First-principles data

- CoPtSi in F-43m, (110) surface, 7.7 Å film: DFT-PBEsol mean distance to the nearest neighbour 2.341 Å, distance between the film's outermost nuclei 5.839 Å, shortest distance between two atoms 2.321 Å
- hexagonal CrRu$_{2}$(10$\bar{1}$0) surface in P6$_{3}$/mmc, 10.7 Å film: DFT-PBEsol mean distance to the nearest neighbour 2.406 Å, distance between the film's outermost nuclei 9.368 Å, shortest distance between two atoms 2.232 Å
- tetragonal V$_{3}$CoNi$_{2}$(110) surface in P4/mmm, 8.9 Å film: DFT-r2SCAN mean distance to the nearest neighbour 2.435 Å, distance between the film's outermost nuclei 7.115 Å, shortest distance between two atoms 2.370 Å
- tetragonal Mg$_{2}$AuGaSe$_{4}$(100) surface in I$\bar{4}$2m, 11.9 Å film: DFT-HSE06 mean distance to the nearest neighbour 2.422 Å, distance between the film's outermost nuclei 12.41 Å, shortest distance between two atoms 2.308 Å
- orthorhombic ZrPtGe(001) surface in Pnma, 15.3 Å film: DFT-r2SCAN mean distance to the nearest neighbour 2.620 Å, distance between the film's outermost nuclei 14.02 Å, shortest distance between two atoms 2.520 Å
- orthorhombic Pd$_{6}$Ag$_{5}$Bi(010) surface in Cmmm, 6.2 Å film: DFT-r2SCAN mean distance to the nearest neighbour 2.759 Å, distance between the film's outermost nuclei 4.776 Å, shortest distance between two atoms 2.705 Å
- Mg$_{5}$Cu, slab cut parallel to the (10$\bar{1}$0) plane, about 9 Å thick ({11-20} on the underlying hexagonal axes), with Zn for the outermost Mg: DFT-PBEsol mean distance to the nearest neighbour 2.603 Å, height between the outermost atoms 6.983 Å, distance from a replaced site to the nearest atom of the rest of the film 2.478 Å
- Zr3MnAl3Si2 in P-62m, (10-10) surface, 22.7 Å film: DFT-r2SCAN mean distance to the nearest neighbour 2.571 Å, distance between the film's outermost nuclei 21.39 Å, shortest distance between two atoms 2.495 Å
- Sr2Ga3 in Fdd2, (100) surface, 7.8 Å film: DFT-r2SCAN mean distance to the nearest neighbour 2.799 Å, distance between the film's outermost nuclei 6.847 Å, shortest distance between two atoms 2.453 Å
- orthorhombic YRu$_{2}$CP(100) surface in Cmcm, 5.6 Å film: DFT-r2SCAN mean distance to the nearest neighbour 2.090 Å, distance between the film's outermost nuclei 3.803 Å, shortest distance between two atoms 1.819 Å
- InGa5TeSe5 in Cm, sheet, 2 layers: HSE06+D3 mean distance to the nearest neighbour 2.486 Å, height between the outermost atoms 13.56 Å, mean spacing of the layers 8.427 Å
- Ba2Hf3O8 in C2/m, (110) surface, 11.4 Å film: DFT-r2SCAN mean distance to the nearest neighbour 2.093 Å, distance between the film's outermost nuclei 9.525 Å, shortest distance between two atoms 1.888 Å
- orthorhombic AgAl(001) surface in Pmmn, 18.9 Å film: DFT-r2SCAN mean distance to the nearest neighbour 2.707 Å, distance between the film's outermost nuclei 17.80 Å, shortest distance between two atoms 2.632 Å
- monoclinic CdGeBr$_{4}$ in C2/m, free-standing 2D crystal, 1 layer: r2SCAN+rVV10 mean distance to the nearest neighbour 2.796 Å, height between the outermost atoms 3.210 Å, lattice constant a 3.986 Å, lattice constant b 6.926 Å
- monoclinic V$_{10}$Mn(100) surface in C2/m, 13.7 Å film: DFT-r2SCAN mean distance to the nearest neighbour 2.448 Å, distance between the film's outermost nuclei 12.62 Å, shortest distance between two atoms 2.305 Å
- SrSi2-type BaSi$_{2}$(001) surface, 15.0 Å film: DFT-r2SCAN mean distance to the nearest neighbour 2.698 Å, distance between the film's outermost nuclei 13.76 Å, shortest distance between two atoms 2.311 Å
- monoclinic SnGeBi$_{4}$Te$_{8}$ in Cm, free-standing 2D crystal, 2 layers: r2SCAN+D3(BJ) mean distance to the nearest neighbour 3.019 Å, height between the outermost atoms 25.77 Å, mean spacing of the layers 14.38 Å
- KAuCl2 in C2/m, (100) surface, 8.1 Å film: DFT-PBEsol mean distance to the nearest neighbour 2.455 Å, shortest distance between two atoms 2.247 Å
- Cu2SnTe3 in Imm2, (010) surface, 6.4 Å film: DFT-r2SCAN mean distance to the nearest neighbour 2.558 Å, distance between the film's outermost nuclei 4.820 Å, shortest distance between two atoms 2.517 Å
- orthorhombic BaMg$_{5}$Au$_{2}$(010) surface in Immm, 12.4 Å film: DFT-r2SCAN mean distance to the nearest neighbour 2.822 Å, distance between the film's outermost nuclei 11.01 Å, shortest distance between two atoms 2.686 Å
- NdFe2Si2 in I4/mmm, (101) surface, 7.3 Å film: DFT-PBEsol mean distance to the nearest neighbour 2.292 Å, distance between the film's outermost nuclei 6.478 Å, shortest distance between two atoms 2.193 Å
- monoclinic Sr$_{2}$ZnNBi(010) surface in P2$_{1}$/m, 6.3 Å film: DFT-HSE06 mean distance to the nearest neighbour 2.295 Å, distance between the film's outermost nuclei 5.360 Å, shortest distance between two atoms 1.823 Å
- Zr$_{3}$O$_{2}$, slab cut parallel to the (10$\bar{1}$1) plane, about 12 Å thick, with Hf for the outermost Zr: DFT-PBEsol mean distance to the nearest neighbour 2.179 Å, height between the outermost atoms 10.26 Å, distance from a replaced site to the nearest atom of the rest of the film 2.047 Å
- orthorhombic BaCaSi(010) surface in Pnma, 10.0 Å film: DFT-r2SCAN mean distance to the nearest neighbour 3.053 Å, distance between the film's outermost nuclei 7.845 Å, shortest distance between two atoms 2.885 Å